Simulation summary

amorphous HfO2 bearing 6.7 OH groups per square nanometer, surface Hf atom (bonded to 6 O, and to N of the adsorbate; 3.2 Å below the adsorbate-free surface's top heavy atom) beside intact adsorbed BuNH2, surface coverage 0.84 nm⁻² | HSE06 ΔSCF on r2SCAN+rVV10 geometries (remark: its lab check passed, but had no case like this; one small patch, and a learned potential made the glass; its calibration, in a metal, may not carry over; less sure for a transition metal in a compound) | core-level Hf 4f7/2 binding energy (from the vacuum level of the adsorbate-free surface, calibrated to one measured line) 20.72 eV